Simulation summary

At the SOGGA level, MnTa$_{2}$F$_{12}$ (P$\bar{1}$, no. 2) shows a magnetization M of 0.33 Bohr magnetons per atom.

According to HSE06, a FeCo$_{4}$(101) slab (I4/m, no. 87) (7.6 Å slab) has a magnetization M of 2.22 Bohr magnetons per atom.